Within DD-r2SCANH, a neutral O vacancy (site 1 of 4) in Mg2CuAs2O8 [P-1] (26-atom cell) is found to have a calculated gap between filled and empty levels of 4.909 eV, a net spin moment of the cell of 2 μB and a largest spin moment on one atom of 0.790 μB.
Within DFT-HSE06, substitutional In on the Mo site (InMo) in filled β-Mn-type Mo3NPt2 (1 in every 12 substituted) is found to have a calculated gap between filled and empty levels of 0.000 eV.
The neutral C vacancy (VC) in CGeSi8 [Cm] (periodic cell with 60 atoms) was studied in GFN1-xTB (tight binding), where its calculated gap between filled and empty levels equals 0.000 eV.
Substitutional P on the Se site (PSe) (next to 3 Sb) in Ge2Sb4Se3Te5 [Cm] (1 in every 9 substituted) was studied in DFT-HSE06, where its calculated gap between filled and empty levels equals 0.000 eV.
Within r2SCAN+rVV10, substitutional W on the Bi site (WBi) in BiLa2SbTe2 [P-4m2] (1 in every 4 substituted) (remark: doubtful: the moment doesn't fit the electron count, so bands are partly filled on this k-mesh) is found to have a calculated gap between filled and empty levels of 0.000 eV.
Within DFT-HSE06, substitutional Ge on the Ga site (GeGa) (site 5 of 6) in AlGa6N7 [R3m] (Ge doping level: 16.7%) is found to have a calculated gap between filled and empty levels of 0.000 eV.
Within DFT-HSE06, Mg substituting for Na in NaSeAsS [Cc] (1 in 8) is found to have a calculated gap between filled and empty levels of 0.000 eV.
Ge substituting for B in BaB2VO6 [R-3] (1 in 8) was studied in DFT-HSE06, where its calculated gap between filled and empty levels equals 1.436 eV, its net spin moment of the cell equals 5 μB and its largest spin moment on one atom equals 1.849 μB.